Task: estimate the HSE06 result for As$_{\mathrm{O}}$ in rutile GeO$_{2}$ (space group #136).
Answer: nearest-neighbor As-O distance (charge state +5) 1.78 Å, arsenic displacement from the lattice site in the +5 charge state 1.36 Å, nearest-neighbor As-O distance (charge state +3) 1.82 Å, arsenic displacement from the lattice site in the +3 charge state 1.15 Å, nearest-neighbor As-O distance (charge state +1) 1.92 Å and arsenic displacement from the lattice site in the +1 charge state 0.72 Å

Task: estimate the LAK + Landauer transport result for the asymmetric 88° grain boundary (0 -1 1)/(2 3 -1) in δ-Ni2Si (remark: the same calculation in r2SCAN missed its lab check on pure metals' clean boundaries).
Answer: RA product 1.83 fΩ m², mean reflection coefficient for electrons arriving from the (0 -1 1) grain 52.7 %, mean reflection coefficient for electrons arriving from the (2 3 -1) grain 54.7 % and Landauer–Büttiker conductance per unit area 0.2927 ×10¹⁵ S/m²

Task: estimate the RPBE//r2SCAN+rVV10 result for the reaction H2O(g) → O(surface) + H2(g) on O-covered NiAl(110) at a coverage of 4.3 O atoms/nm², starting from the clean surface (0.92 nm² cell) (remark: r2SCAN+rVV10 missed its lab check).
Answer: average reaction energy from zero to this coverage -0.61 eV

Q: What does PBEsol give for Zn$_{0.67}$Mg$_{0.33}$O (wurtzite), Sc content 4.17% of cation sites, compensating cation vacancies 2.08% of cation sites (stress-free, one quasi-random Zn29Mg16Sc2O48 cell, single domain) (remark: not checked against measurements)?
A: The piezoelectric constant e$_{31}$ is -0.52 C/m², the piezoelectric constant e$_{15}$ is -0.40 C/m² and the effective piezoelectric stress coefficient e$_{31}$,f of a clamped film is -1.74 C/m².

Task: estimate the HSE06 on r2SCAN geometries result for an O atom (bonded to 1 In and 2 Ga; 2.46 Å from the defect) at an O vacancy holding one H (charge -1; as H on metal; the missing O was bonded to 1 In, 1 Ga and 1 Zn; nearest metals In at 1.9 Å, Ga at 2.1 Å, Zn at 2.1 Å, Ga at 2.8 Å and Ga at 3.2 Å) in non-crystalline InGaZnO$_{4}$ (remark: such values missed their lab check; a learned potential made the glass; it may ionize in a larger cell; metals trap two of the electrons, and in HSE06 such forms are almost never as stable as charge +1).
Answer: nuclear quadrupole coupling constant C_Q of ¹⁷O 6.87 MHz

Task: estimate the PBEsol ΔSCF on HSE06 geometries result for a Si atom (bonded to 1 H at 1.47 Å, 1 O at 1.66 Å and 2 Si at 2.37 to 2.38 Å; bonded to the added H; 2.6 Å into the Si from the interface) at a regular Si-Si bond with added H and OH (charge 0; 0.6 Å into the Si from the interface) in a stack of SiO2 on Si(001) (model 2) (remark: atoms' shifts narrowly missed their lab check; one small model of the interface; the frozen core made Si's shifts 12% too large in test molecules).
Answer: Si 2p core-level binding-energy shift ΔE$_{B}$ from the average peak position inside the pristine silicon 0.87 eV, initial-state contribution to the Si 2p core-level shift relative to the mean line position inside the defect-free Si 0.35 eV and screening contribution to the Si 2p binding-energy shift with respect to the average inside the silicon without the defect 0.52 eV

Q: What does PBEsol give for rutile-phase TiO$_{2}$ containing 1 In and 1 Ta in place of Ti atoms per 8 formula units (lowest arrangement found, stress-free, space group P1, the ideal rutile cell's axes a ≤ b, single domain at 0 K and fixed strain) (remark: the same calculation in r2SCAN+rVV10 missed its lab check; functionals give different space groups; seems to include a switch that may be irreversible; the cell is polar, so this may be a frozen ferroelectric's response; undoped rutile TiO2 comes out much too soft)?
A: The dielectric constant along b between fields of ±1 MV/cm is 207, the b-axis induced polarization at E = 1 MV/cm (stiffer bias polarity) is 15.66 μC/cm2, the energy storage density at 1 MV/cm along b, in the stiffer direction is 8.35 J/cm³, the field-induced polarization at 1 MV/cm along b in the softer sense is 20.84 μC/cm2 and the dielectric energy density at 1 MV/cm applied in the more easily polarised sense of the b axis is 5.03 J/cm³.

Q: What does optB88-vdW//rev-vdW-DF2 give for an adlayer of PhEt on Mo(111) (1.55 nm² cell, PhEt: ethylbenzene) (remark: not checked against measurements; lies above a mixture of thinner and denser layers in rev-vdW-DF2)?
A: The integral adsorption energy per adsorbate at 1.3 nm⁻² (negative if bound) is -1.94 eV.

Task: estimate the transition-state theory on r2SCAN-D4//ωB97M-V result for the gas-phase reaction Mo(NtBu)2(Me-amd)2 + NH3 → Mo(NtBu)2(NH2)(Me-amd) + HMe-amd (Me-amd: N,N'-dimethylacetamidinato) (remark: not checked against measurements; the saddle lies below the separated products; the barrier from the reactants' complex may be much higher).
Answer: log10 of the rate per molecule in s⁻¹ at a co-reactant partial pressure of 100 Pa and 200 °C -0.8, log10 of the rate per molecule in s⁻¹ at a co-reactant partial pressure of 100 Pa and 300 °C -0.4 and log10 of the rate per molecule in s⁻¹ at a co-reactant partial pressure of 100 Pa and 400 °C -0.2

Task: estimate the r²SCAN result for a Ga atom (bonded to 4 O; 3.31 Å from the defect) at an O vacancy (charge 0; the missing O was bonded to 1 In, 1 Ga and 1 Zn; nearest metals Ga at 1.4 Å, Zn at 1.5 Å, In at 2.8 Å, Ga at 3.3 Å and Zn at 3.5 Å) in amorphous indium gallium zinc oxide with an atomic ratio of In:Ga:Zn = 1:1:4 (remark: such values missed their lab check; a learned potential made the glass).
Answer: ⁷¹Ga NMR quadrupolar coupling parameter C_Q -20.5 MHz and η (EFG) 0.27

Task: estimate the ωB97M-V//ωB97X-D3(BJ) result for the gas-phase dissociation InMe2(NEtMe)⁻ → InMe(NEtMe)⁻ + CH3 (remark: not checked against measurements).
Answer: 0 K dissociation energy 1.47 eV

Task: estimate the HSE06 on r2SCAN+rVV10 geometries result for polar orthorhombic (Pca21) HfO2 with Sr on 3.12% of the cation sites and compensating vacancies on 1.56% of the O sites ((001) film at -3% biaxial strain, one quasi-random Hf31SrO63 cell, uniform polarization reversal through the tetragonal structure).
Answer: computed E$_{g}$ (at the transition state) 5.69 eV